Within HSE, As1 Cd2 Cl1 I2 Mg1 [Pm, #6] is found to have a calculated direct gap E<sub>g</sub>,dir of 1.841 eV.